First-principles data

formula, space group, case, theory, result
rhombohedral LuYO3, R-3, "(0001)-oriented surface, 9.9 Å slab", HSE06 hybrid DFT, mean distance to the nearest neighbour 2.152 Å; distance between the film's outermost nuclei 8.508 Å; shortest distance between two atoms 2.057 Å
orthorhombic TiGe, Cmcm, "(001)-oriented surface, 16.5 Å slab", r2SCAN meta-GGA, mean distance to the nearest neighbour 2.561 Å; distance between the film's outermost nuclei 15.11 Å; shortest distance between two atoms 2.526 Å
orthorhombic Pd5CoFe6, Immm, "(001)-oriented surface, 16.8 Å slab", GGA-PBEsol, mean distance to the nearest neighbour 2.531 Å; distance between the film's outermost nuclei 15.05 Å; shortest distance between two atoms 2.385 Å
SrMgGa4, P-6m2, "(11-20) surface, 11.0 Å film", r2SCAN meta-GGA, mean distance to the nearest neighbour 2.739 Å; distance between the film's outermost nuclei 9.082 Å; shortest distance between two atoms 2.570 Å
RaTe, -, "(110) film, about 13 Å thick, with Sr for the outermost Ra", GGA-PBEsol, mean distance to the nearest neighbour 3.389 Å; height between the outermost atoms 9.912 Å; distance from a replaced site to the nearest atom of the rest of the film 3.240 Å
tetragonal Sn4AgMg5, P4/mmm, "(110)-oriented surface, 4.7 Å slab", r2SCAN meta-GGA, mean distance to the nearest neighbour 2.938 Å; distance between the film's outermost nuclei 3.050 Å; shortest distance between two atoms 2.773 Å
Y2CuAl3, P3m1, "(11-20) surface, 6.6 Å film", r2SCAN meta-GGA, mean distance to the nearest neighbour 2.720 Å; distance between the film's outermost nuclei 4.768 Å; shortest distance between two atoms 2.448 Å
Mn6MoTi5, -, "(001) film, ~12 Å thick ({110} of the parent cubic lattice), outermost Ti replaced by Nb", GGA-PBEsol, mean distance to the nearest neighbour 2.518 Å; height between the outermost atoms 10.64 Å; distance from a replaced site to the nearest atom of the rest of the film 2.550 Å